Calculated properties

compound  symmetry  system  functional  remark  result
hexagonal BN  -  N–Mg complex (N_B–Mg_B), at the measured lattice, charge 0, spin 1/2, about C1 symmetry, nucleus: B with 3 N at 1.43 to 1.47 Å, 2.45 Å from the atom with the most spin  r²SCAN on HSE06 geometries  in a test radical the isotropic part was over 25% off the all-electron value  isotropic ¹¹B hyperfine coupling a -3.45 MHz; axial ¹¹B hyperfine coupling b (A∥ = a + 2b) 0.67 MHz
clean m-HfO2(-111)  -  F atom (bonded to C, and to Hf of the surface) of intact adsorbed hexafluorobutadiene, at a coverage of 0.76/nm²  r²SCAN ΔSCF on r²SCAN+rVV10 geometries  its lab check passed, but had no case like this; at best metastable, as a reacted form is lower  core-level F 1s binding energy (from the vacuum level of the adsorbate-free surface, calibrated to one measured line) 691.69 eV
vapor-phase conversion of WF6 and GeH3 into WF5 and GeH3F by an abstraction mechanism  -  -  transition-state theory with Eckart tunneling on ωB97M-V//ωB97X-D3(BJ)  not checked against measurements; strong spin-orbit coupling is left out  log10 of the reaction probability per collision (100 °C, high-pressure limit) -4.5; log10 of the reaction probability per collision (200 °C, high-pressure limit) -4.0; log10 of the reaction probability per collision (300 °C, high-pressure limit) -3.8; log10 of the reaction probability per collision (400 °C, high-pressure limit) -3.5
MoO2Br2* → MoO2Br* + Br* on Mo(321) precovered with 10.8 H/nm²  -  A = 1.11 nm²  optB88-vdW//rev-vdW-DF2  the same calculation in rev-vdW-DF2 missed its lab check on clean surfaces' barriers; the layer rearranges into a higher form than its reference, and a lower one may exist  energy of the transition state relative to the gas-phase reactant -4.66 eV
bare (0001)-oriented slab of hexagonal La2O3  -  Cl atom (in ClH2Si; bonded to Si, and to La of the surface) of reacted SiH2Cl2 (split into ClH2Si (on La and O) and Cl (on La)), at a coverage of 0.83/nm²  r²SCAN on r²SCAN+rVV10 geometries  other products may be lower  Bader charge of Cl (ground state) -0.78 e
diamond cubic Si  Fd-3m  vacancy–Bi complex (V_Si–Bi_Si), charge +1, spin 1, about Cs symmetry, nucleus: Si with 4 Si at 2.36 to 2.37 Å, 3.83 Å from the atom with the most spin, mean of 2 alike  r²SCAN on HSE06 geometries  the ground state is unsure  net spin on the atom (in its Voronoi cell) 0.032 electrons
the reaction WH2Cp2(g) + 1/4 CH3CH(CH3)OH(g) → W(s) + 7/2 CH3CCH(g) + 1/4 CO(g)  -  -  RPBE//rev-vdW-DF2  this method missed its lab check, putting depositions too far uphill  electronic reaction energy 3.92 eV; reaction free energy with each gas at 1 bar (200 °C) 1.38 eV; reaction free energy with each gas at 1 bar (300 °C) 0.88 eV; reaction free energy with each gas at 1 bar (400 °C) 0.39 eV
the reaction CH3CH2OH* → CH3CHOH* + H* on Ir(111) precovered with 2.9 CH2CHCH2 per nm²  -  1.03 nm² cell  r²SCAN+rVV10//rev-vdW-DF2  the same calculation in rev-vdW-DF2 missed its lab check on clean surfaces' barriers  activation barrier from the adsorbed reactant 0.84 eV; reverse activation barrier from the separately adsorbed products 1.30 eV
one Si atom on free-standing graphene with a trivacancy  -  -  r²SCAN+rVV10  r2SCAN+rVV10 missed the one such barrier measured; bonds of the sheet break open; the top is no saddle, but the path's highest minimum  energy relative to the free atom (at the transition state for passing through) -8.07 eV; energy relative to an adatom on the pristine sheet (at the transition state for passing through) -7.50 eV
wurtzite AlN  -  Zn–Li complex (Zn_Al–Li_Al), charge -1, spin 1, about Cs symmetry, nucleus: Al with 4 N at 1.87 to 1.91 Å, 1.91 Å from the atom with the most spin  PBEsol on HSE06 geometries  -  quadrupole coupling eQVzz/h of ²⁷Al 4.30 MHz; net spin on the atom (in its Voronoi cell) 0.002 electrons
polar-face nitrided SiO2/4H-SiC interface with a C adatom dangling bond over a second-layer C, backed by three Si  -  0.5 Å into the amorphous SiO2 from interface 1, the Si face, (0001), of 4H-SiC against nitrided SiO2, total charge 0, reaction: C-H → bare C + H in a nearby bond  HISS  one path at one site in one model; the climb out of an intermediate well exceeds this barrier; more than one step, with one saddle converged; a lower spin state wasn't relaxed; the same calculation in HSE06 missed its lab check  reverse barrier 0.58 eV
CoSi2  Fm-3m  He trapped at a vacancy of Si, He next to 7 Si and 6 Co  r²SCAN  not checked against measurements; a site further from the vacancy may bind it more  binding energy of interstitial He to the vacancy (positive if they attract, without zero-point energy) 0.01 eV; binding energy of interstitial He to the vacancy (positive if they attract, with zero-point energy) 0.02 eV
amorphous In-Ga-O with In:Ga = 1:2  -  O atom (bonded to 2 In and 1 Ga; 3.85 Å from the defect) at an O vacancy (charge 0; the missing O was bonded to 3 Ga; nearest metals Ga at 1.5 Å, Ga at 1.5 Å, Ga at 2.4 Å, Ga at 3.0 Å and Ga at 3.0 Å)  LAK on r²SCAN geometries  such values missed their lab check; a learned potential made the glass  quadrupole coupling C_Q of ¹⁷O 2.88 MHz
Rh(C2H4)2 on Al/Rh-terminated RhAl(110) with 4.0 preadsorbed Al(CH3) per nm²  -  A = 1.01 nm²  RPBE//rev-vdW-DF2  the same calculation in rev-vdW-DF2 missed its lab check on clean surfaces; an adsorbed state may be short-lived  formation energy (against Rh(s), CH4(g) and H2(g)) 4.85 eV; change in adsorption energy from the clean surface (positive if weaker) 0.53 eV
β-Si3N4(10-10) (NH2: 4.5 nm⁻², NH: 4.5 nm⁻²)  -  band of the scissor of NH2 bonded to Si (6 modes per cell) at the reacting site before the step N-H* + HfCl4 → N-HfCl3* + HCl, simulation cell of 1.3 nm²  rev-vdW-DF2  not checked against measurements  infrared intensity (per cell, field normal to the surface) 110 km/mol
bilayer WSSe with the S–S interface (Se–W–S/S–W–Se) and AbA BcB stacking  -  ε_biaxial = -2%, registry given bottom first, anions in caps  rev-vdW-DF2  not checked against measurements  electrostatic potential step (vacuum above minus below) -66.8 mV; interlayer shear mode of rigid layers 16.3 cm-1; interlayer breathing mode of rigid layers 27.6 cm-1; splitting of the top two valence bands at K 71 meV; mean electrostatic potential at the upper layer's atoms minus the lower's -65.4 mV